With r²SCAN, we obtain for LiCs₂PSe₄ (space group Fddd) an E_form of -1.07 eV atom⁻¹.
Calculations on Ca2NiIr3 (space group R-3m) with r²SCAN (remark: the magnetic order is undecided) yield a maximum magnetic moment on an individual atom of 0.23 μB, a saturation magnetic polarisation Js of 0.07 T, a Fermi-level spin polarization magnitude of 4 % and a ferromagnetic stabilization energy relative to the lowest competing magnetic order of 5 meV per magnetic atom.
Calculations on intermetallic MnCoNiSn (space group P4/nmm) with r²SCAN yield a bulk elastic modulus of 157 GPa.
With r²SCAN, we obtain for intermetallic Ni₇Cu₃ (space group R-3m) an E_form of 0.01 eV atom⁻¹.
With r2SCAN+rVV10, we obtain for a neutral sulfur vacancy in thallium neodymium sulfide TlNdS₂ (space group R-3m) (remark: 4f moments left out) a change in net magnetic moment per vacancy of 0.00 μB.
Calculations on SiSe (space group Cmc21) with evGW0 yield a calculated band gap Eg of 1.45 eV.
With HSE06, we obtain for the indium vanadium oxide InV₃O₉ (space group P2₁/m) a V/N of 10.3 A^3/atom.
With r²SCAN, we obtain for the barium lead phosphide BaPbP (space group P4/nmm) an elastic shear modulus of 18 GPa and a Young's modulus E of 47 GPa.
Calculations on BaAgHg (space group P-6m2) with r²SCAN yield a density of 7.96 g/cm3, an energy above the lowest-energy combination of other phases of -2 meV/atom, a cohesive energy per atom of 2.23 eV atom⁻¹ and a total density of states (TDOS) at EF of 0.72 per eV per atom.
Calculations on intermetallic HoPdSn (space group P-62m) with r²SCAN yield a density of 10.11 g/cm3, an energy above the lowest-energy combination of other phases of -97 meV/atom and a total density of states (TDOS) at EF of 0.32 per eV per atom.
With r²SCAN, we obtain for intermetallic TmFe₂Al (space group Pmma) (remark: 4f moments left out; the magnetic order is undecided) a maximum magnetic moment on an individual atom of 2.47 μB, a saturation magnetic polarisation Js of 0.74 T, a Fermi-level spin polarization magnitude of 15 % and a ferromagnetic stabilization energy relative to the lowest competing magnetic order of 2 meV per magnetic atom.
With r²SCAN, we obtain for SmAl₃B₄O₁₂ (space group R32) (remark: 4f moments left out) a magnetic moment of 0.00 Bohr magnetons per atom.
With r²SCAN, we obtain for Sc3Ti4N8 (space group C2/m) an E_form of -1.84 eV atom⁻¹.
Calculations on CrMn4Co10Si5 (space group R-3m) with r²SCAN yield a magnetic moment of 1.20 Bohr magnetons per atom.
With HSE06, we obtain for MgSr₂TeO₆ (space group C2/m) a magnetic moment of 0.00 Bohr magnetons per atom.
Calculations on intermetallic Ba₂Ag₅Sn₃ (space group Ibam) with r2SCAN+rVV10 yield a magnetic moment of 0.00 Bohr magnetons per atom.
Calculations on the potassium vanadium molybdenum oxide KVMoO₆ (space group Pnma) with r²SCAN yield a bulk elastic modulus of 42 GPa.
Calculations on the sodium aluminum selenide NaAlSe₂ (space group I4/mcm) with HSE06 yield a magnetic moment of 0.00 Bohr magnetons per atom.
Calculations on Mo₂Cr₂LaSr₃O₁₂ (space group Pm) with r²SCAN yield an E_form of -2.82 eV atom⁻¹.
Calculations on an iron-for-tin substitution in 4H-stannic sulfide with the study of a defect (r2SCAN+rVV10, against HSE06's band edges) yield a defect formation enthalpy at mid-gap EF under the growth conditions most favourable to the defect of 1.21 eV.
With HSE06+D3, we obtain for the aluminum tin telluride Al₂SnTe (space group I-42d) a V/N of 29.0 A^3/atom.
With MS2, we obtain for Ca7Zn24GeO32 (space group P1) a magnetic moment of 0.00 Bohr magnetons per atom.
Calculations on Mg3SeS2 (space group Cmc21) (gap: HSE06, wavelength: 589, thickness: 500) with r²SCAN yield a calculated Kane energy parameter of the lowest vertical band-to-band transition of 3.95 eV.
Calculations on InAsSe (space group Pnma) with optB86b-vdW yield a V/N of 26.7 A^3/atom.
Calculations on intermetallic Ti₄CuAg (space group P4/mmm) with r²SCAN yield a calculated band gap Eg of 0.00 eV.
Calculations on corundum-type diindium trioxide (space group R-3c) with DD-RSH-CAM with spin-orbit coupling yield a calculated minimum direct energy gap less the fundamental gap with the dielectric-dependent range-separated hybrid DD-RSH-CAM of 0.00 eV.
Calculations on the barium zinc oxide BaZn₂O₃ (space group Immm) with an optimally tuned hybrid with spin-orbit coupling yield a calculated band gap Eg of 3.76 eV.
With r²SCAN, we obtain for the neodymium iridium germanide NdIr₂Ge₂ (space group P4/nmm) (remark: 4f moments left out) a magnetic moment of 0.00 Bohr magnetons per atom.
Calculations on the (210) face of intermetallic TiNbRe₂ (space group Fm-3m) with r²SCAN yield a work function Φ of 4.17 eV.
Calculations on intermetallic GdGa₄ (space group Imma) with r²SCAN yield an average formation energy E_f for a vacancy set of 0.58 eV.
Calculations on the calcium gallium molybdenum oxide Ca₇GaMo₈O₃₂ (space group P1) with r2SCANh yield a calculated band gap Eg of 1.33 eV.
With r²SCAN, we obtain for the (112) face of intermetallic SrGa₄ (space group I4/mmm) (remark: on (112), next to Ga and Sr) a r2SCAN dissociative adsorption energy of NH₃ (adjacent fragments) of -0.35 eV.